Computed values

| Formula | Space group | Case | Theory | Remark | Result |
|---|---|---|---|---|---|
| orthorhombic C3H20N4S10 | Fmm2 | pressure: 0.5 GPa | r2SCAN+D3(BJ) | - | mean atomic volume 13.0 Å³/atom |
| SrCd2Au2Al2 | R-3m | - | DFT (PBEsol) | without LO-TO splitting | ω_max(Γ) 282 1/cm |
| VTe2 | Pnnm | - | DFT (PBEsol) | not the ground state | ρ_calc 7.431 g/cm^3; average nearest-neighbor distance ⟨d_NN⟩ 2.635 Å; lattice parameter a 5.907 Å; unit-cell parameter b 6.726 Å; cell parameter along the c axis 3.444 Å; ⟨d_NN⟩ (V site, 6-fold coordination) 2.643 Å |
| TiTa2Mo | Fm-3m | - | EAM (force field) | - | Debye temperature derived from elastic moduli 296.4 K |
| tetragonal Ag3Pt4W | I4/mmm | - | DFT (PBEsol) | - | formation energy per atom -0.02 eV/atom |
| B2 TiNi | Pm-3m | pressure: 8 GPa | r2SCAN-L | - | reflectance at 589 nm 34.16 %; n(589 nm) 3.207; imaginary part of the refractive index at 589 nm 1.336; n(193 nm) 0.797; imaginary part of the refractive index at 193 nm 1.892 |
| orthorhombic NiFe3 | Immm | pressure: 8 GPa | EAM (force field) | - | mean atomic volume 10.8 Å³/atom |
| orthorhombic SnAuScS3 | Cmcm | lattice fixed to that of YAuSnS3 | hybrid DFT (HSE06) | - | theoretical direct gap E_g,dir 1.675 eV |
| Sc3Al2Ga2N7 | R3m | - | MACE-MPA-0 (machine-learned potential) | - | lowest zone-center optical phonon frequency (negative if imaginary) 72.77 1/cm |
| triclinic BiNa2LaS4 | P-1 | under uniaxial strain of -2% in the [001] direction | DFT (PBEsol) | - | hole effective mass (harmonic mean over directions) 0.965 mₑ; energy difference ΔE with respect to the unstrained lattice 2.024 meV atom⁻¹; tension-positive uniaxial stress -1.294 GPa |
| TaMn2Ga | Fm-3m | - | MACE-MPA-0 (machine-learned potential) | - | v_L (polycrystal) 5.605 km/s; aggregate shear-wave velocity V_S 3.123 km/s; Debye temperature derived from elastic moduli 431.1 K |
| monoclinic PbSn2Te3 | C2/c | - | BEEF-vdW | - | theoretical direct gap E_g,dir 0.400 eV |
| rhombohedral ordered Zr0.25Hf0.75Se2 | R-3m | - | hybrid DFT (HSE06) | doubtful: it includes the strain energy of another functional's geometry | formation energy per atom -1.54 eV/atom |
| monoclinic Nb2PdTe6 | C2/m | under uniaxial strain of -4.5% in the [010] direction | vdW-DF-cx | - | density of states N(E) averaged over approximately E_F ± 0.2 eV 0.237 states/eV per atom |
| orthorhombic Al2InBP4 | Imm2 | - | DFT (r2SCAN) | doubtful: the average over energy may be far from the value at the Fermi level itself, and can even change the other way | density of states N(E) averaged over approximately E_F ± 0.2 eV 0.348 states/eV per atom |
| orthorhombic Sn2W | Fddd | - | DFT-LDA | doubtful: it includes the strain energy of another functional's geometry | formation energy per atom 0.14 eV/atom |